Crystal	Symmetry	Case	Theory	Remark	Result
rock-salt MgO with 2 B in place of Mg and 2 N in place of O in a 16 f.u. cell	-	lowest arrangement found, stress-free, space group Cc, pseudocubic axes a ≤ b ≤ c	PBEsol on r²SCAN+rVV10 geometries	not checked against measurements; the rock-salt cell is probably only metastable	average nitrogen Born charge along a -1.97 e; mean Born effective charge Z*$_{bb}$ of N -2.49 e; mean nitrogen Born dynamical charge along c -2.01 e; average oxygen Born charge along a -1.95 e; mean Born effective charge Z*$_{bb}$ of O -1.93 e; mean oxygen Born dynamical charge along c -1.98 e
the reaction SiH2CH3* → CH3* + SiH2* on Si-terminated ZrSi2(021) (axes c < a < b)	-	-	rev-vdW-DF2	this method missed its lab check; the barrier may be too low, as DFT didn't follow the whole path; a much lower path may exist	intrinsic activation energy of the surface step, from the adsorbed reactant 1.65 eV
the reaction Ru(dmbd)(CO)3* → Ru(CH3C(CH2)C(CH2)CH2)(CO)3* + H* on Ru(10-15) precovered with 1.2 dmbd per nm²	-	1.69 nm² cell, dmbd: 2,3-dimethylbutadiene	harmonic transition-state theory on RPBE//rev-vdW-DF2	may be too fast, as any rise to the separated fragments isn't counted	log10(reaction probability per collision from the gas) at 300 °C, site blocking by the layer ignored -8.7
gas-phase dissociative ionization e⁻ + Ta(NMe2)3 → Ta(NMe2)2 + NMe2⁺ (rearranged) + 2 e⁻	-	-	B2GP-PLYP-D3(BJ)//ωB97X-D3(BJ)	not checked against measurements	thermodynamic energy threshold E$_{thr}$ at 0 K 9.59 eV
an O vacancy with added N near the interface of amorphous HfO2 on amorphous In3GaZn2O8	-	2.9 Å into the amorphous In3GaZn2O8 from interface 1	HSE	one site in one model; the passivant doesn't stay bonded at the defect; its depth differs with its charge	net spin magnetic moment in charge state +5 0.00 μ_B; nearest-neighbor distance of the N atom, to O, charge state +5 1.212 Å; partial charge of the nitrogen atom from intrinsic atomic orbitals, charge state +5 0.34 e
TaF$_5$* → TaF$_4$* + F* on H-precovered, Si-terminated TaSi$_2$(10-12) (13.8 H/nm²)	-	1.53 nm² cell	r²SCAN+rVV10//rev-vdW-DF2	the same calculation in rev-vdW-DF2 missed its lab check on clean surfaces' barriers; the layer rearranges into a higher form than its reference, and a lower one may exist	intrinsic activation energy of the surface step, from the adsorbed reactant 0.78 eV; apparent activation energy relative to the gas-phase reactant 0.10 eV
Si$_3$H$_8$ adsorbed on Si-terminated tetragonal WSi$_2$(112) precovered with 4.8 CH$_3$ per nm²	-	1.24 nm² cell	rev-vdW-DF2	this method missed its lab check on clean surfaces	adsorption energy E$_{ads}$ (negative = bound) -0.37 eV; coverage-induced change in adsorption energy from the clean surface (positive if weaker) 0.17 eV
HCl adsorbed on clean Si(100)-p(2×2) with tilted dimers, 6.8 molecules nm⁻²	-	reaction HCl(g) → HCl(surface, split or whole), 1.18 nm² cell	r²SCAN+rVV10	this method missed its lab check on metals; a rebuilt layer, which a real surface needn't reach	mean ΔE$_{rxn}$ from 5.1 nm⁻² up to this coverage -0.92 eV
Mo((CH3)3CN)2(N(CH3)2)2 adsorbed on Mo(321) precovered with 5.4 Si per nm²	-	1.67 nm² cell	optB88-vdW//rev-vdW-DF2	the same calculation in rev-vdW-DF2 missed its lab check on clean surfaces; an adsorbed state may be short-lived; the clean surface was searched harder than the layer	coverage-induced change in adsorption energy from the clean surface (positive if weaker) 1.74 eV
amorphous ternary oxide containing gallium and zinc in a mole ratio of 5 to 1	-	O atom (bonded to 3 Ga; 2.66 Å from the defect) at an O vacancy with one H 2.9 Å away (charge -1; as H on metal; the missing O was bonded to 3 Ga; the metals nearest to the vacant site are Ga at 1.6 Å, Ga at 1.6 Å, Ga at 2.1 Å, Ga at 3.4 Å and Ga at 3.4 Å)	HSE06 on r²SCAN geometries	such values missed their lab check; a learned potential made the glass; metals trap two of the electrons	¹⁷O QCC (C_Q) 4.72 MHz
amorphous ternary oxide containing indium and gallium in a mole ratio of 2 to 1	-	O atom (neighbours Ga at 1.86 Å (which has 4 O), Ga at 2.08 Å (4 O), In at 2.13 Å (5 O), In at 2.47 Å (6 O); 2.46 Å from the defect) at an O vacancy (charge 0; the missing O was bonded to 1 In and 2 Ga; nearest metals In at 1.8 Å, Ga at 1.8 Å, Ga at 2.7 Å, Ga at 3.0 Å and In at 3.6 Å)	LAK ΔSCF on r²SCAN geometries	not checked against measurements; a learned potential made the glass; the structure isn't a minimum in HSE06; it may ionize in a larger cell	O 1s BE shift vs. mean O BE of the defect-free film 0.27 eV
RuTi	Pm-3m	Ga migration by the vacancy mechanism, on Ti's site, paired with a vacancy of Ti	r²SCAN	-	Bader charge on Ga at the saddle point 0.25 e; μ(Ga) at the transition state 0 μ_B; transition-state relaxation volume -2.6 Å³; closest Ga-Ru contact in the saddle-point configuration 2.65 Å; closest Ga-Ti contact in the saddle-point configuration 2.98 Å
W-site Ti at the commensurate WSi$_2$(110)/TaN(0001) heterointerface, with tetragonal WSi$_2$ and Ta-terminated TaN of WC type	-	one solute atom per 0.71 nm², matched at 4:9 surface cells, rotated by 0.2°, TaN strained by 3.1% and 2.3%	GGA-PBEsol	the same calculation in r2SCAN missed its lab check; an idealized interface, with no sites tried inside the TaN; the conductor would break within itself first	Rice-Wang change in work of separation per solute atom, solute on the TaN fracture surface (negative if embrittling) 1.69 eV
a-In–Ga–Zn–O with cation ratio In:Ga:Zn = 1:3:6	-	O atom (bonded to 1 Ga and 3 Zn; 3.19 Å from the defect) at an O vacancy holding one H (charge +1; as H on metal; the missing O was bonded to 1 In, 1 Ga and 2 Zn; nearest metals Zn at 1.9 Å, Zn at 2.0 Å, Ga at 2.4 Å, In at 2.4 Å and Zn at 2.9 Å)	LAK on r²SCAN geometries	such values missed their lab check; a learned potential made the glass	¹⁷O QCC (C_Q) -2.91 MHz
MgO	Fm-3m	substitutional cadmium impurity at the magnesium site (Cd$_\text{Mg}$), charge 0, atom: Mg with 6 O at 2.01 to 2.11 Å, 4.2 Å from the defect	r²SCAN	-	net Bader charge on Mg in the ground state 1.67 e; change in Mg Bader charge relative to the perfect crystal 0.00 e
reaction Al(CH$_3$CH(CH$_2$)CH$_3$)3* + CuI* → Al(CH$_3$CH(CH$_2$)CH$_3$)3I* + Cu* on Al/Cu-terminated η2-CuAl(001) (axes b < c < a)	-	-	r²SCAN+rVV10//rev-vdW-DF2	the same calculation in rev-vdW-DF2 missed its lab check; a pose with a barely broken bond is lower; only an estimate, as no saddle converged; the top lies below the separated reactants or products	E$_{TS}$ − E$_{IS}$, with the reactants adsorbed separately as the initial state 0.75 eV
Co	P63/mmc	free-standing 1.19 nm thick (0001) film, 6 atomic layers, with 9.6 N atoms/nm² adsorbed in an ordered layer on the top face, 300 K, current along [1-100]	GGA-PBEsol	not checked against measurements	ballistic conductance per unit width 15.4 G₀/nm; specific ballistic conductance G$_b$/A 1.01 ×10¹⁵ S/m²; Sharvin conductance per unit area relative to the bulk value 0.925; σ/σ$_{bulk}$ in the constant relaxation time approximation with τ = τ$_{bulk}$ 0.675; G↑/(G↑ + G↓) in the ballistic limit (↑ = majority spin) 44 %
amorphous ternary oxide containing indium and gallium in a mole ratio of 1 to 5	-	O atom (bonded to 3 Ga; 2.77 Å from the defect) at an O vacancy holding one H (charge -1; as H on metal; the missing O was bonded to 1 In and 2 Ga; nearest metals Ga at 1.7 Å, In at 1.9 Å, Ga at 2.1 Å, Ga at 3.1 Å and Ga at 3.6 Å)	HSE06 on r²SCAN geometries	such values missed their lab check; a learned potential made the glass; metals trap two of the electrons, and in HSE06 such forms are almost never as stable as charge +1	¹⁷O QCC (C_Q) 6.21 MHz
interstitial molecular N$_2$ in amorphous In-Ga-Zn-O with In:Ga:Zn of 3:1:1	-	mean over sites beside voids	r²SCAN + transition-state theory	a learned potential made the glass; not checked against measurements; a lower hop is often missed; one hop doesn't show how mobile it is	log10 k for the minimum-barrier hop of N$_2$ to a new site (k in s⁻¹), q = 0, at 100 °C -17.7; log10 k for the minimum-barrier hop of N$_2$ to a new site (k in s⁻¹), q = 0, at 250 °C -9.1; log10 k for the minimum-barrier hop of N$_2$ to a new site (k in s⁻¹), q = 0, at 400 °C -4.4
TiC	Fm-3m	migration of the iodine interstitial, at rest I takes a site of C and pushes that atom out	PBEsol on rescaled r²SCAN geometries	not checked against measurements; the small cell strains the interstitial, raising its energy; the small cell strains the saddle, raising its energy; a lower path may have been missed	migration energy for three-dimensional diffusion excluding zero-point energy 5.08 eV; E$_m$ for 3D diffusion (incl. r2SCAN ZPE) 5.07 eV
step in which adsorbed Al(C$_2$H$_5$)$_3$Cl and adsorbed RuCl(CO)$_3$ react to give adsorbed Al(C$_2$H$_5$)$_2$Cl and adsorbed Ru(C$_2$H$_5$)Cl(CO)$_3$ on Al/Ru-terminated RuAl(110)	-	-	r²SCAN+rVV10//rev-vdW-DF2	the same calculation in rev-vdW-DF2 missed its lab check; a bond is so stretched that an adsorbate may be little more than its pieces; a lower path, on which other bonds change too, may exist; the barrier may be far too high, as the path may not begin at the reactant's lowest pose; only an estimate, as no saddle converged; the slab's lower magnetic state isn't used	E$_{TS}$ − E$_{IS}$, with the reactants adsorbed separately as the initial state 2.13 eV
antimony incorporated at one Al lattice site 5.7 Å beneath the NiAl(100) surface (Al-terminated)	-	-	BEEF-vdW on rescaled rev-vdW-DF2 geometries	the same calculation in rev-vdW-DF2 missed its lab check on pure metals; the clean slab may be magnetic	substitutional incorporation energy (Sb source: gaseous SbH$_3$ minus 3/2 H$_2$, Al sink: crystalline Al) 0.85 eV
F on O's site in amorphous In-Ga-Zn oxide (In:Ga:Zn = 5:1:6)	-	charge +1, as a fluoride ion, with F bonded to Zn at 2.07 Å, In at 2.28 Å, In at 2.32 Å	r²SCAN	a learned potential made the glass	wavenumber of the highest harmonic normal mode of the defect in a frozen host 337 cm-1; AIM charge q(F) of that atom -0.80 e
decomposition of surface-bound CH$_3$F to surface-bound CH$_3$ and fluorine adatom on Ir(100)	-	-	harmonic transition-state theory on RPBE//rev-vdW-DF2	the reactant is unbound in this method, so this means little	log10 of the rate constant of the forward reaction in s⁻¹ at 200 °C -4.6; log10 of the rate constant of the forward reaction in s⁻¹ at 300 °C -1.6; log10 of the rate constant of the forward reaction in s⁻¹ at 400 °C 0.5
2H-MoTe2 (P63/mmc) with N on 1.56% of the Te sites (4.1×10²⁰ cm⁻³)	-	bulk layered crystal, periodic array of neutral dopants, at the undoped r2SCAN+rVV10 lattice, no spin-orbit coupling	r²SCAN on r²SCAN+rVV10 geometries	not checked against measurements; its carriers are neither clearly free nor bound; the valence band edge is ill-defined	calculated mean energy of the in-gap dopant band (majority spin, VBM = 0) 0.10 eV; calculated bottom of the majority-spin impurity band in the band gap, measured from the valence band maximum 0.07 eV; calculated E$_{top}$ − E$_{VBM}$ of the majority-spin in-gap impurity band 0.14 eV; degree of filling of the spin-majority impurity band in the forbidden gap 94 %; N-projected weight of the in-gap impurity band (majority spin) 7 %; contribution of the atoms neighboring N to the majority-spin in-gap impurity band 13 %
GaN(0001), with three F for every four top Ga atoms, after adsorbing 5.7 HF per nm²	-	1.05 nm² cell	r²SCAN+rVV10	a rebuilt layer, which a real surface needn't reach; the polar slab has an unscreened field	vacuum potential energy step change from the unmodified surface, relative to the deep-slab potential -0.52 eV
unsupported 8-cation-layer (011) slab cleaved from ferroelectric o-ZrO$_2$ (Pca21)	-	polar axis c, at -1.5% biaxial strain, bare	one-shot HSE06 on r²SCAN+rVV10 orbitals and geometries	this method missed its lab check; it may have no barrier to the lower form; only metastable; the k-mesh can miss a band edge	bulk-based ionization potential (IP) of the positive polar face 6.39 eV; IE from the bulk valence band edge (P⁻ face) 8.17 eV
wurtzite AlN	P6$_3$mc	substitutional sulfur impurity at the nitrogen site next to a substitutional titanium impurity at the aluminum site (S$_\text{N}$–Ti$_\text{Al}$), charge 0, spin 1, about C3v symmetry, nucleus: Al with 4 N at 1.84 to 1.91 Å, 3.19 Å from the atom with the most spin, mean of 6 alike	HSE	-	aluminum-27 nuclear quadrupole coupling eQV_zz/h -4.10 MHz; electric field gradient asymmetry parameter 0.86; atomic spin population (Voronoi partitioning) 0.011 electrons; net s-electron spin within the atom's projector augmented-wave sphere 0.001 electrons; PAW-sphere p spin population of the atom 0.001 electrons; d-orbital spin population in the atom's PAW sphere 0.001 electrons
amorphous ternary oxide containing gallium and zinc in a mole ratio of 1 to 1	-	O atom (bonded to 1 Ga and 2 Zn; 3.76 Å from the defect) at interstitial H (charge +1; as a hydroxyl; nearest metals Ga at 2.4 Å, Zn at 2.5 Å, Ga at 2.6 Å, Zn at 3.1 Å and Zn at 3.1 Å)	r²SCAN	such values missed their lab check; a learned potential made the glass; includes a lasting rearrangement of the glass	¹⁷O QCC (C_Q) 5.15 MHz; quadrupolar asymmetry parameter η$_Q$ 0.63
Pd segregated at the Σ3 (112)[1-10] symmetric tilt grain boundary in fcc Rh	-	one solute atom per 0.71 nm²	r²SCAN	only its sign was checked against measurements	Rice-Wang embrittlement energy per solute atom, signed negative for embrittlers and positive for cohesion enhancers, solute not redistributed after cleavage -0.14 eV; work of separation with solute minus that without, per area (solute not moved to another surface site after cleavage) -0.03 J m⁻²
SiH2I adsorbed on Si-terminated NiSi2(111) precovered with 7.8 CO per nm²	-	1.15 nm² cell	rev-vdW-DF2	the layer has a lower arrangement that the search missed; the layer is metastable	shortest Si(adsorbate)–Si(surface) bond length 2.33 Å; length of the Si–H bond in the adsorbed state 1.49 Å; length of the Si–I bond in the adsorbed state 2.48 Å
VN	P-6m2	interstitial F, most stable site, F next to 3 V and 6 N, F taken from F2 gas	PBEsol on rescaled r²SCAN geometries	not checked against measurements	heat of solution without zero-point correction 2.39 eV; energy of dissolution (r2SCAN ZPVE included) 2.48 eV